First-principles data

Q: What does HSE06 on r²SCAN geometries give for an In atom (bonded to 5 O; 2.59 Å from the defect) at interstitial H (charge +1; as a hydroxyl; nearest metals In at 2.4 Å, In at 2.6 Å, Ga at 2.8 Å, In at 2.8 Å and In at 3.0 Å) in amorphous InGaO_x (In/Ga = 3/1) (remark: such values missed their lab check, which had only other elements; a learned potential made the glass; includes a lasting rearrangement of the glass)?
A: The ¹¹⁵In quadrupolar coupling constant C_Q is -188 MHz.

Q: What does optB88-vdW on rev-vdW-DF2 geometries give for an ordered monolayer of the alcohol C8H18O (R-OH → RO* + H*, R = octyl, H* on a surface anion) on bare tetragonal SrTiO3(001), TiO2-ended (coverage 3.3 molecules nm⁻², 1 per surface cell) (remark: not checked against measurements)?
A: The monolayer formation energy per molecule from the uncoated substrate and the vapor (negative values favorable) is -2.35 eV.

Task: estimate the HSE06 on r²SCAN geometries result for an O atom (bonded to 3 In and 1 Ga at 1.98 to 2.47 Å) in amorphous In-Ga-Zn-O (In:Ga:Zn = 2:3:1) (defect-free quenched configuration #3) (remark: such values missed their lab check; a learned potential made the glass).
Answer: electric quadrupole coupling constant C_Q of the O-17 nucleus 2.98 MHz

Q: What does r²SCAN on HSE06 geometries give for interstitial H neighboring interstitial H in c-BN (charge +1, spin 1/2, about C3v symmetry, nucleus: N with 4 B at 1.56 to 1.61 Å and 1 H at 1.68 Å, 1.68 Å from the atom with the most spin, mean of 3 alike) (remark: this charge is never the stable one)?
A: The ¹⁴N quadrupole coupling constant e²qQ/h is -0.59 MHz and the net spin within the atom's Voronoi cell is 0.066 electrons.

Q: What does r²SCAN on HSE06 geometries give for substitutional Si on the Hf site neighboring an O interstitial in ordered Hf0.5Zr0.5O2 (Pc) (polar orthorhombic phase, Hf and Zr in alternate (001) planes, charge -1, spin 1/2, about C1 symmetry, nucleus: O with 1 Si at 1.76 Å, 1 Hf at 2.18 Å and 1 Zr at 2.37 Å, 2.49 Å from the atom with the most spin) (remark: this charge is never the stable one)?
A: The eQV_zz/h at the ¹⁷O nucleus is -3.93 MHz and the net spin within the atom's Voronoi cell is 0.043 electrons.

Task: estimate the rev-vdW-DF2 on r²SCAN+rVV10 geometries result for the reaction Si-CH3 + CH3OH → Si-OCH3 + CH4 of one molecule with one Si-CH3 bond in hydrogenated amorphous silicon carbide (a-SiC:H, 42 at.% H, Si40C44H60 cell) (reaction at the bond whose TS lies lowest of those examined) (remark: barely checked against measurements; the glass is a bond-switching model; probably about 0.2 eV too low, to judge by coupled cluster on molecules).
Answer: activation energy relative to the molecule's lowest-energy state next to the bond 1.39 eV

Q: What does PW6B95-D3(BJ)//ωB97X-D3(BJ) give for gas-phase silyl group transfer between Al(CH3)3 and Si2Cl6 producing Al(SiCl3)(CH3)2 and SiCl3CH3 (remark: not checked against measurements)?
A: The enthalpy change from reactants to products at 298 K is -36.5 kJ mol⁻¹.

Q: What does transition-state theory with Eckart tunneling on ωB97M-V//ωB97X-D3(BJ) give for the gas-phase oxidative addition Rh(acac)(cod) + CH3OH → RhH(CH3O)(acac)(cod) (acac: acetylacetonate, cod: 1,5-cyclooctadiene) (remark: this method missed its lab check on rates; may be far slower at low pressure)?
A: The log10 per-collision reaction probability (HPL, 100 °C) is -28.0, the log10 per-collision reaction probability (HPL, 200 °C) is -23.4, the log10 per-collision reaction probability (HPL, 300 °C) is -20.3 and the log10 per-collision reaction probability (HPL, 400 °C) is -18.1.

Task: estimate the HSE06 hybrid DFT result for ZrO2 (polar orthorhombic, No. 29) doped with Mg and Nb on 6.25% and 12.5% of the cation sites respectively (no applied stress, random alloy modelled by one Zr26Nb4Mg2O64 SQS, single-domain, axis convention: 1 the longest axis, 3 parallel to P on the fluorite-referenced branch) (remark: not checked against measurements).
Answer: second-order elastic constant C44 81 GPa, second-order elastic constant C55 66 GPa and second-order elastic constant C66 108 GPa

Q: What does PBE0-D3(BJ)//ωB97X-D3(BJ) give for the gas-phase ligand exchange NbH2F3 + SiH4 → NbH3F2 + SiH3F (remark: not checked against measurements)?
A: The Δ‡H at 298 K (singlet PES, referenced to separated reactants) is 33.3 kJ mol⁻¹.

Q: What does RPBE on r²SCAN+rVV10 geometries give for a shorted capacitor of wurtzite AlN (0001) between Pt(111) electrodes (8 cation planes thick, fcc Pt strained to fit the film, single domain, with 1/3 O added for each outermost cation at its top interface) (remark: not checked against measurements; an electrode reconstructed; an interface reacted)?
A: The polarisation-induced change in mean electron barrier Δφn (both interfaces, up state minus down state) is -0.55 eV and the [E(P↑) − E(P↓)]/A is 0.79 J/m^2.

Task: estimate the r2SCAN meta-GGA result for a Ga DB (N_3 back-bonds) with added H near the HfO2/GaN(0001) interface (HfO2/GaN interface 1, gallium-polar (0001) orientation of the GaN, 0.7 Å into the GaN) (remark: one site in one model; a lower structure may be missing; not checked against measurements).
Answer: Eb (positive = bound) vs. H_i at 5.1 Å depth in GaN, EF = (EV + EC)/2 of GaN 0.72 eV and binding energy (bound if positive) versus interstitial H at a depth of 5.1 Å in GaN, Fermi energy at the CBM of GaN 2.90 eV

Q: What does rev-vdW-DF2 give for a bilayer of H-WSeTe (Se-W-Te from the bottom) sliding from AbA BaB to AbA CbC stacking (sites labeled bottom to top, uppercase for anions and lowercase for cations) (remark: not checked against measurements; sensitive to the choice of valence shells)?
A: The interlayer binding energy for AbA BaB stacking is 23.87 meV/Å², the E_barrier for sliding from AbA BaB is 38.48 meV per unit cell, the interlayer slip barrier per unit area from the AbA BaB-stacked structure is 3.813 meV/Å², the sliding energy barrier from AbA CbC stacking is 2.71 meV per unit cell and the maximum interlayer shear traction on sliding away from AbA BaB stacking is 723 MPa.

Task: estimate the DD-PBE0 on HSE06 geometries result for Ge on Al's site next to O on N's site in wurtzite AlN (P63mc) (charge -1, spin 1/2, about C1 symmetry, nucleus: Ge with 2 N at 1.98 to 2.02 Å, part of the defect and with the most spin) (remark: this charge is never the stable one).
Answer: ⁷³Ge quadrupolar coupling constant -46.9 MHz and net spin within the atom's Voronoi cell 0.341 electrons

Task: estimate the r²SCAN+rVV10 result for wurtzite GaN co-doped with Be (16.7% of cation sites) and Ti (16.7% of cation sites) (σ = 0, Ga32Be8Ti8N48 SQS (one configuration), homogeneous P reversal, wurtzite → h-BN-like → inverted wurtzite).
Answer: average anion displacement relative to the cations 1.219 angstrom and anion effective charge Z_eff averaged over its displacement -2.97 e

Task: estimate the r2SCAN meta-GGA result for an O atom (of a hydroxyl; neighbours Ga at 1.99 Å (which has 6 O), In at 2.21 Å (5 O), In at 2.51 Å (6 O); H at 0.982 Å; 0.98 Å from the defect) at interstitial H (charge +1; as a hydroxyl; nearest metals Ga at 2.4 Å, In at 2.6 Å, In at 2.7 Å, Zn at 2.8 Å and In at 3.0 Å) in amorphous In-Ga-Zn-O (In:Ga:Zn = 3:1:1) (remark: not checked against measurements; a learned potential made the glass; without the cell's charged background, about 0.2 eV higher per unit of positive charge; with the core hole its sign may differ).
Answer: O 1s binding energy shift without final-state effects, relative to the O average in the defect-free film 1.01 eV and O 1s binding energy shift without final-state effects, relative to the same atom in the absence of the defect 1.16 eV

Task: estimate the ωB97M-V/SMD//B3LYP-D4 result for the aqueous cleavage of the Ge-Si bond of GeH2F-SiH3 (a cluster model of SiGe) by OH⁻ (3 further explicit waters, etchant at 1 mol/L, associative path) (remark: this method missed its lab check).
Answer: ΔG of the reactant complex vs. separated reactants (25 °C) 30.5 kJ mol⁻¹, relative Gibbs energy of intermediate 1 (adduct, 25 °C, separated reactants = 0) -9.7 kJ mol⁻¹, Gibbs free energy of the second intermediate (bond cleaved, new group on the central atom) relative to the separated reactants at 25 °C 74.1 kJ mol⁻¹, Gibbs energy at 25 °C of the third reaction intermediate (bond broken, new group bonded to the center) minus that of the separated reactants 77.8 kJ mol⁻¹, Gibbs free energy of the fourth transition state (H transfer) relative to the separated reactants at 25 °C 83.1 kJ mol⁻¹ and Gibbs free energy of the product complex relative to the separated reactants at 25 °C -30.5 kJ mol⁻¹

Task: estimate the RPBE result for Ta diffusion along the Σ11 (113)[1-10] symmetric tilt grain boundary in fcc Rh (remark: the same calculation in r2SCAN missed its lab check).
Answer: migration barrier of the Ta_Rh–V_Rh complex in the [1-10] direction 0.82 eV and migration barrier of the Ta_Rh–V_Rh complex in the [33-2] direction 1.77 eV

Q: What does rev-vdW-DF2 give for the band of the C-H stretch of CH3 bonded to Ga and Mo (the higher in wavenumber of 2 such; one mode per cell) at the reacting site after the step GaMe3 → GaMe2* + Me* on bare Mo(110) (1.1 nm² cell) (remark: the product may have lower forms)?
A: The average interatomic distance in the bonds that stretch is 1.102 angstrom.

Task: estimate the PBE0-D3(BJ) on r²SCAN+rVV10 geometries result for the reaction Si-H + HBr → Si-Br + H2 of one molecule with one Si-H bond in hydrogenated amorphous silicon carbonitride (SiCN:H) with 21% H (modelled as Si46N32C26H28) (at one 1.5 Å bond picked as typical, with the attacked Si bonded to H at 1.50, C at 1.78, C at 1.82 and C at 1.97 Å, and the leaving H to 1 Si) (remark: the glass is a bond-switching model; this glass's gap and easiest reactions may be those of defects).
Answer: theoretical zone-center band gap of the bare supercell before adding the molecule 3.17 eV, theoretical cell bandgap at the Γ point with the molecule adjacent, prior to reaction 3.20 eV, theoretical Eg(Γ) at the transition state 2.60 eV and theoretical supercell band gap at Γ in the product state 3.24 eV

Q: What does PBE0-D3(BJ)/SMD//B3LYP-D4 give for the scission of the Si-N bond of SiF3-N(SiH3)2 (a Si3N4 model cluster) by HF2⁻ in aqueous solution (associative attack at 1 molar etchant, with 6 more water molecules included explicitly) (remark: this method missed its lab check)?
A: The ΔG(TS4) vs. separated reactants (Si–N cleavage, 25 °C) is -33.7 kJ mol⁻¹ and the Gibbs free energy of the product complex relative to the separated reactants at 25 °C is -44.4 kJ mol⁻¹.

Q: What does r²SCAN-D4/SMD//B3LYP-D4 give for the aqueous cleavage of the Ge-O bond of Ge(OH)-OGeOH (a cluster model of GeO) by F⁻ (3 further explicit waters, etchant at 1 mol/L, associative path) (remark: this method missed its lab check)?
A: The Gibbs energy of the fourth transition state relative to the separated reactants (Ge-F forms and Ge-O breaks, 25 °C) is 31.7 kJ/mol and the Gibbs free energy of the product complex relative to the separated reactants at 25 °C is -32.4 kJ mol⁻¹.

Task: estimate the PBEsol ΔSCF on r²SCAN+rVV10 geometries result for an In atom (bonded to 3 C, and to O of the surface) of intact adsorbed InMe3 on amorphous Si2N2O with 1.7 NH2, 3.4 OH and 3.4 NH per nm² (coverage 0.85 per nm²) (remark: not checked against measurements; one small patch, and a learned potential made the glass; the surface is metastable, as it has a lower form).
Answer: ΔBE(In 3d5/2) vs. In bonded to 3 C in InMe3(g) -1.69 eV

Q: What does HSE06 hybrid DFT give for substitutional Al on the Ga site neighboring a Zn-site vacancy in indium gallium zinc oxide (InGaZnO4) (P2/m) (no cation disorder, net spin moment per supercell 1 μB in charge state +1 and 0 μB in charge state 0) (remark: one charge is never the lowest (negative U); such values missed their lab check)?
A: The ΔE_rel at q = +1, initial geometry q = 0 is 1.26 eV, the SHR in charge state +1, from the geometry of charge state 0 is 36, the 1D effective phonon energy ħΩ, charge +1, +1/0 CCD is 31 meV, the ΔE_rel at q = 0, initial geometry q = +1 is 1.57 eV, the SHR in charge state 0, from the geometry of charge state +1 is 43 and the 1D effective phonon energy ħΩ, charge 0, +1/0 CCD is 34 meV.

Task: estimate the PBEsol ΔSCF on r²SCAN+rVV10 geometries result for a Cl atom (in ClHSi; bonded to Si; accepting an H bond from O) of the adsorbed product of the step O-H* + O-SiHCl2* → (O)2SiHCl* + HCl (earlier: SiHCl3 binds at O-H and loses Cl as HCl) on hydroxylated α-Al2O3(0001) surface with 15.3 bridging OH groups per nm² (adsorption density 0.73 nm⁻²) (remark: its lab check passed, but had no case like this; the product may have lower forms).
Answer: Cl 2p3/2 binding energy (referenced to the vacuum level of the adsorbate-free surface, calibrated to one measured line) 203.09 eV

Q: What does DFT (PBEsol) give for the band of the Hf-O stretch of O bonded to Hf and In (mixed with the motion of the slab's own bonds; one mode per cell) at the reacting site after the step Hf-O-H* + InMe3 → Hf-O-InMe2* + CH4 (earlier: HfCl4 binds at O-H and loses Cl as HCl, then H2O replaces the grafted group's Cl with OH, releasing HCl (three times)) on (101)-oriented alpha-cristobalite SiO2 with 4.9 Q3 Si-OH surface sites per nm² (1.6 nm² supercell) (remark: not checked against measurements; noisy force constants; the product may have lower forms; less sure, as it couples to atoms that were held)?
A: The per-cell infrared absorption intensity for light polarized normal to the surface is 16 km/mol.

Task: estimate the transition-state theory with Eckart tunneling on ωB97M-V//ωB97X-D3(BJ) result for the protolysis reaction TiF4(g) + CH3C(O)OH(g) → Ti(CH3C(O)O)F3(g) + HF(g) (remark: this method missed its lab check on rates).
Answer: log10 k at 100 °C (high-pressure limit, k in cm³ molecule⁻¹ s⁻¹) -17.1, log10 k at 200 °C (high-pressure limit, k in cm³ molecule⁻¹ s⁻¹) -16.5, log10 k at 300 °C (high-pressure limit, k in cm³ molecule⁻¹ s⁻¹) -16.0 and log10 k at 400 °C (high-pressure limit, k in cm³ molecule⁻¹ s⁻¹) -15.7

Task: estimate the HISS result for missing N atom near the interface of a Si3N4 film on Si(111) (at a depth of 1.2 Å in amorphous Si3N4 from interface 1, 3-fold coordinated by Si) (remark: one site in one model; the defect moves or rebonds away from this site; the same calculation in HSE06 missed its lab check).
Answer: effective correlation energy U_eff at charge state 0 -1.75 eV

Task: estimate the PBE0-D3(BJ)/SMD//B3LYP-D4 result for neutral Ge–Si bond hydrolysis in Ge(SiH3)(OH)2–SiH3 (SiGe cluster model) in water (direct mechanism in pure water, no adduct, 6 extra explicit H2O) (remark: this method missed its lab check; in ωB97M-V/SMD it lies below a neighboring minimum, so is no barrier from that side).
Answer: TS2 free energy vs. free reactants (2 H transfers, 25 °C) 126.1 kJ mol⁻¹

Task: estimate the PBE0-D3(BJ)/SMD//B3LYP-D4 result for Si(NH2)3–NHSi(CH3)3 + H2O (aqueous Si–N cleavage assisted by H3PO4, SiCN cluster model) (associative attack at 1 molar etchant, with 3 more water molecules included explicitly) (remark: this method missed its lab check; no saddle was found, so a constrained structure stands in for it).
Answer: Gibbs free energy of TS3 (Si-N bond cleavage) relative to the separated reactants at 25 °C -34.0 kJ mol⁻¹

Task: estimate the HSE06-D3(BJ)//r²SCAN+rVV10 result for the reaction Zr* + 2 B(CH3)3(g) → [2 B in Zr's place, with 2 CH3 adsorbed]* + Zr(CH3)4(g) at a top Zr atom (originally bonded to 6 O) on unmodified (-111) face of monoclinic-phase ZrO2 (surface unit cell of 1.33 nm²) (remark: not checked against measurements).
Answer: reaction energy ΔE of the surface conversion 3.54 eV

Q: What does transition-state theory on HSE06-D3(BJ)//r²SCAN+rVV10 give for the etch step (*N)SiF3 + HF(g) + HF(g) → *NH + HF(g) + SiF4(g) (HF breaking the last Si-N back bond, with a second HF as the proton's relay; once the site has reacted with 2 HF) on amorphous Si3N4 with 4.3 NH2 and 4.3 NH per nm² (at a site where one Si atom starts bonded to F at 1.58, F at 1.58, F at 1.58, N at 1.67 Å, 1.16 nm² cell) (remark: r2SCAN+rVV10 missed its lab check on barriers; a higher saddle may lie on the way; its edge-sharing tetrahedra may be unusually reactive; one patch of a glass that a learned potential made; one site of one small amorphous model; the products lie above the transition state; the surface is metastable, as it has a lower form)?
A: The common logarithm of the elementary-step rate constant in s⁻¹ at 25 °C, referenced to the adsorbed state is -13.7, the common logarithm of the elementary-step rate constant in s⁻¹ at 250 °C, referenced to the adsorbed state is -2.8 and the common logarithm of the elementary-step rate constant in s⁻¹ at 600 °C, referenced to the adsorbed state is 3.1.